DFT results

formula  space group  theory  mean distance from O to its 4 nearest neighbours [Å]  mean distance from S to its 4 nearest neighbours [Å]
MgCd2ZnS3O  Pm, #6  hybrid DFT (HSE06)  2.154  2.462